Simulation summary

Compound	Space group	Theory	Density [g/cm^3]	Energy relative to competing phases [meV atom⁻¹]	Cohesive energy [eV atom⁻¹]
LiCdF₃	R3c, #161	r²SCAN	5.09	46	3.78